Zr2Cu3AgSn4 (space group C222, No. 21) / PET-OMAD-S (machine-learned potential) / E_f -0.06 eV per atom
RhCu5 (space group Cmmm) / BLYP (remark: doubtful: it includes the strain energy of another functional's geometry) / E_f 0.05 eV per atom
MnNi2As (space group P4/mmm, No. 123), (001) biaxial strain, ε = -1.6% / GGA-PBEsol / DOS within ~0.4 eV of EF 0.595 states/eV per atom / maximum spin magnetic moment on a single atom 2.779 Bohr magnetons / energy difference ΔE with respect to the unstrained lattice 4.970 meV atom⁻¹ / average in-plane stress (tensile positive) -4.395 GPa
IrRhZnGa (space group F-43m, No. 216) / GGA-PBEsol (remark: without LO-TO splitting) / ω_max(Γ) 224 cm^-1